Simulation summary

At the HSE06 level, hexagonal RhIn2 (P-62m) shows a density of states within about 0.2 eV of the Fermi level of 0.228 states/eV per atom.

According to r2SCAN, As_Se (site 2 of 3) in monoclinic Cs2P2MnSe6 (P21/c) (4.17% As substitution) has a lattice constant a of 6.463 Å, a lattice constant b of 13.20 Å, a lattice constant c of 10.06 Å, a mean distance from the doped site to its nearest neighbour of 2.199 Å and a change in volume per atom of -0.210 %.

According to SevenNet-0+D3(BJ) (machine-learned potential), a (010)-oriented orthorhombic ordered Hg0.5Zn0.5S surface (Pna21) (15.9 Å thick) has a surface energy of 0.47 J/m².

According to r2SCAN+rVV10, orthorhombic CuAg3Mo2Te8 (F222) has a formation energy of -0.05 eV per atom.

According to r2SCAN, triclinic YRu4As2P10 (P1) has a volume of 15.8 Å³ per atom.

According to HSE06, La_Ba in tetragonal Ba2TiRuO6 (I4/mmm) (substituted fraction x = 1/6) has a density of states within about 0.4 eV of the Fermi level of 0.009 states/eV per atom, a net spin moment of the cell of 5 μB and a largest spin moment on one atom of 1.217 μB.

At the r2SCAN level, neutral V_Sc (site 1 of 4) in monoclinic Y3Sc4InN8 (Cm) (simulation box of 32 atoms) (remark: doubtful: the moment doesn't fit the electron count, so bands are partly filled on this k-mesh) shows a net spin moment of the cell of 1.452 μB and a largest spin moment on one atom of 0.320 μB.

According to HSE06, Li_Zn in hexagonal Nb4ZnSnC2 (P-6m2) (substituted fraction x = 1/4) has a density of states within about 0.4 eV of the Fermi level of 0.377 states/eV per atom.

At the HSE06 level, neutral Mo_Si (next to 10 Mo) in monoclinic Mo10Si5P (C2) (simulation box of 32 atoms) shows a density of states within about 0.4 eV of the Fermi level of 0.508 states/eV per atom.

At the optPBE-vdW level, neutral V_N (site 4 of 6) in trigonal ScAl2N3 (P3m1) (48-atom cell, chemical potentials of the pure elements) shows a formation energy of 4.93 eV.

At the HSE06+D3 level, a sheet of monoclinic GaBNP (C2/m) (2-layer) shows a theoretical smallest direct gap of 3.130 eV.

According to PBEsol+DMFT, Nb_Sb (3-fold site) in monoclinic Sb2AsS2 (C2/m) (substituted fraction x = 1/12) has a largest lasting moment of a d shell in the paramagnet of 0.274 μB and a largest instantaneous moment of a d shell of 1.671 μB.

At the r2SCAN level, C_Sn in monoclinic ordered Si0.5Ge0.375Sn0.125 (C2) (substituted fraction x = 1/6) shows a substitution energy of 0.55 eV.

According to vdW-DF-C09, monoclinic LaNiAl (P21/c) has a density of states within about 0.4 eV of the Fermi level of 0.603 states/eV per atom.

According to HSE06, a (11-20)-oriented rhombohedral Y2PTe surface (R-3m) (4.1 Å thick) (remark: doubtful) has a density of states within about 0.2 eV of the Fermi level of 0.714 states/eV per atom.

According to PBEsol, a (110) film of La5ScZn4 (around 8 angstroms thick, outermost zinc swapped out for cadmium) has a mean distance to the nearest neighbour of 3.159 Å and a height between the outermost atoms of 5.654 Å.

According to MACE-MPA-0 (machine-learned potential), a (001)-oriented cubic Nb3Al2C surface (P4132) (3.5 Å thick) has a surface energy of 2.44 J/m².

According to EAM (force field), orthorhombic ZrCoCu2 (Fmmm) (remark: doubtful: it relaxed to a cell whose proportions differ from the given one's by over 8%) has a volume of 13.5 Å³ per atom.

According to DD-RSH-CAM, a neutral Tl vacancy in TlHSnF6 (P1) (36-atom cell) has a theoretical gap between filled and empty levels of 4.101 eV, a net spin moment of the cell of 1 μB and a largest spin moment on one atom of 0.391 μB.

According to vdW-DF3-opt2, the (100) surface of Cu8Al3 (C2/m) (4.0 Å film) (remark: doubtful) has a density of states within about 0.2 eV of the Fermi level of 0.420 states/eV per atom.

According to r2SCAN, Cu_Ni in tetragonal WCoNi2 (I4/mmm) (substituted fraction x = 1/18) has a substitution energy of 0.52 eV.

According to r2SCAN+SOC, a (10-10)-oriented hexagonal Y3RhAl3Sn2 surface (P-62m) (12.4 Å thick) has a density of states within about 0.2 eV of the Fermi level of 0.428 states/eV per atom.

According to r2SCAN, Er2Sn2O7 (Fd-3m) has a largest spin moment on one atom of 2.915 μB.

According to r2SCAN, the (100) surface of Sr3BiS4 (I4/mmm) (6.0 Å film) has a theoretical band gap of 0.00 eV.

At the optPBE-vdW level, Ti_Mn in tetragonal CrMnAs (P4/nmm) (substituted fraction x = 1/8) (remark: doubtful: it includes the strain energy of another functional's geometry) shows a substitution energy of -1.21 eV.

According to r2SCAN, Ta_Cr in tetragonal KLiCrO4 (I-4) (substituted fraction x = 1/4) (remark: doubtful: the cell's symmetry or starting geometry may have kept it from a lower structure) has a mean distance from the doped site to its 4 nearest neighbours of 1.848 Å.

At the HSE06 level, a (10-10)-oriented rhombohedral Co3Zn surface (R-3m) (5.8 Å thick) shows a net magnetic moment of 1.43 μB per atom.

According to HSE06, a neutral Sn-on-Sc antisite (site 2 of 2) in Sc2ZnSnN4 (Pm) (32-atom cell) has a theoretical widest gap near the Fermi level of 1.693 eV and a theoretical gap between filled and empty levels of 0.000 eV.

According to HSE06, IrMoO5 (Amm2) (remark: doubtful: the average over energy may be far from the value at the Fermi level itself, and can even change the other way) has a density of states within about 0.4 eV of the Fermi level of 0.203 states/eV per atom.

According to HSE06, monoclinic K2AgVS4 (C2/c) has a theoretical widest gap near the Fermi level of 2.371 eV and a theoretical gap between filled and empty levels of 2.371 eV.

At the MACE-MPA-0 (machine-learned potential) level, Mn substituting for V in VTa4NbC6 (P3m1) (1 in 4) shows a substitution energy of 1.78 eV.

At the HSE06 level, a (100)-oriented orthorhombic AgCo2NiF8 surface (Cmmm) (9.9 Å thick) (remark: not the ground state) shows a net magnetic moment of 0.75 μB per atom.